First-principles data

Task: estimate the RPBE result for one extra Cl atom in NiSi (space group Pnma) (kick-out configuration on an Si site) (remark: not checked against measurements; a lower pair with a displaced host atom isn't counted).
Answer: formation energy above that of the most favorable Cl site, at the Ni-rich extreme where the formation energy of a native defect falls to zero 2.95 eV, formation energy above that of the most favorable Cl site, at the Si-rich extreme where the formation energy of a native defect falls to zero 1.49 eV and defect formation energy relative to the lowest-energy Cl site, with chemical potentials halfway between their extremes 2.01 eV

Task: estimate the DFT-PBEsol result for interstitial Cl (Cl_i) in AuAl2 (space group Fm-3m) (displacing one Au atom from its lattice site) (remark: not checked against measurements).
Answer: formation energy above that of the most favorable Cl site, at the Au-rich extreme where the formation energy of a native defect falls to zero 1.04 eV, formation energy above that of the most favorable Cl site, at the Al-rich extreme where the formation energy of a native defect falls to zero 1.40 eV and defect formation energy relative to the lowest-energy Cl site, with chemical potentials halfway between their extremes 0.60 eV